Simulation summary

With transition-state theory on ωB97M-V//r²SCAN+rVV10, we obtain for the reaction MeSH → SMe* + H* (by S-H scission, opening one of the surface's Si-O bonds; MeSH = methanethiol) on methylated a-SiO<sub>2</sub> slab modeling SiOCH, bearing 2.8 Si-CH<sub>3</sub> groups and 1.4 OH groups per nm² (in-plane cell area 1.45 nm², pressure of the gas 10 Pa) (remark: r2SCAN+rVV10 missed its lab check on sticking probabilities; one patch of a glass that a learned potential made; the product can fall back, so it assumes a further step that takes 1 s; the slab may have a lower form) a log10 of the net rate per site in s⁻¹, ignoring competing reactions (150 °C) of -12.8, a log10 of the net rate per site in s⁻¹, ignoring competing reactions (250 °C) of -11.8, a log10 of the net rate per site in s⁻¹, ignoring competing reactions (350 °C) of -11.9 and a log10 of the net rate per site in s⁻¹, ignoring competing reactions (450 °C) of -12.1.